Computed values

Within DFT (LDA), CdZnO2 (P-4m2) is found to have an atomic volume of 13.4 Å³ per atom.
Al₃NP₂ (P3m1, no. 156) (using the Ga₃NP₂ cell parameters) was studied in DFT (PBEsol), where its Hill shear modulus equals 46.59 GPa, its Hill-averaged Young's modulus equals 120.4 GPa, its C11 equals 153.8 GPa, its C12 equals 63.68 GPa, its C13 equals 55.63 GPa and its C33 equals 221.5 GPa.